DFT results

NiGe4 (space group P4/nbm), (101) surface, 5.7 Å film by HSE06 hybrid DFT => work function 4.47 eV
V16CdIr15 (space group I4/mmm) by r2SCAN meta-GGA => lattice constant a 7.761 Å, lattice constant c 14.65 Å
InAl2N3 (space group Cc), neutral N vacancy (site 1 of 3), 36-atom cell, from the pure elements by vdW-DF3-opt1 (remark: doubtful: it includes the strain energy of another functional's geometry) => defect formation energy 3.56 eV
MgSn3O4 (space group I4mm, no. 107), nanosheet, 1 layer by rev-vdW-DF2 (remark: doubtful: differences from other cells or methods may come from unequal k-meshes, smearings or other settings) => mean electron mass 0.45 electron masses
CdHg3STe3 (space group Amm2, no. 38), S-site As, 1 in 4 by SOGGA11 => substitution energy 1.36 eV
Y5PdTe4, (110) surface slab, about 13 Å thick (on the ordered crystal's own axes) by r2SCAN meta-GGA => density of states within about 0.2 eV of the Fermi level 0.815 states/eV per atom
ZnO (space group P3m1, no. 156), neutral O vacancy (site 2 of 5), 30-atom cell by WC => computed widest gap near the Fermi level 1.168 eV, computed gap between filled and empty levels 1.168 eV [observed: undoped ZnO (P63mc): band gap 3.2 eV (bulk)]
ZrTa2WC4 (space group C2/m, no. 12) by TPSS => density of states within about 0.4 eV of the Fermi level 0.356 states/eV per atom
V5W4Ru (space group P4/mmm) by GGA-PBEsol => energy of formation -0.15 eV per atom
Sc5SnBi4 (space group I4/m), (001) surface, 8.9 Å film by GGA-PBEsol => surface energy 0.64 J/m²
Hf5Ge3 (space group P6_3/mcm, no. 193), Ge-site In, 1 in 12 by HSE12 => density of states within about 0.4 eV of the Fermi level 0.332 states/eV per atom
ScOBr, nanosheet by r2SCAN meta-GGA => computed widest gap near the Fermi level 3.784 eV, computed gap between filled and empty levels 3.784 eV